First-principles data

[r2SCAN+D3(BJ)-ATM] TaVWSi6 [Fmm2], (010) surface, 15.8 Å film: work function = 4.3 eV
[BEEF-vdW] Ti5Ru6As (titanium ruthenium arsenide) [Immm], (001) facet, 19.3 Å thin film: work function = 4.7 eV
[HSE06] intermetallic LaPtPdIn [R3m], (11-20) facet, 4.6 Å thin film: work function = 3.8 eV
[PBEsol+U] Ti6NO2 [P-31m], (11-20) surface, 7.7 Å film: work function = 3.6 eV
[PBEsol] Co5Ga4Ge [P4/mmm], (101) surface, 11.1 Å film: work function = 4.2 eV
[rMS-RPBEl] intermetallic TaW3 [Immm], (010) facet, 6.7 Å thin film: work function = 4.7 eV
[HISS] Nb4V2C3 [P31m], (10-10) surface, 4.6 Å film: work function = 3.3 eV
[BEEF-vdW] Rh4Co [R-3m], (10-11) surface, 9.2 Å film: work function = 5.0 eV